DFT results

[PBE0-D3(BJ)/SMD//B3LYP-D4 with no outer waters] aqueous conversion of [Cu(C4H4O4)(H2O)5] (octahedral, doublet, ligand bound by 1 carboxyl O) to [Cu(C4H4O4)(H2O)3] (square pyramidal, doublet, ligand bound by 2 carboxyl O), balanced by liquid water; ligand, in any protonation state: succinate (remark: not checked against measurements): standard free energy change ΔG° at 25 °C = 1.3 kJ/mol
[PBE0-D3(BJ)/SMD//B3LYP-D4 with no outer waters] aqueous conversion of [Ni(C4H4O5)(H2O)5] (octahedral, triplet, ligand bound by 1 carboxyl O, protonated at alcohol O) to [Ni(C4H4O5)(H2O)4] (octahedral, triplet, ligand bound by 1 alcohol OH and 1 carboxyl O, protonated at coordinated alcohol O), balanced by liquid water; ligand, in any protonation state: L-malate (remark: not checked against measurements): standard free energy change ΔG° at 25 °C = 6.3 kJ/mol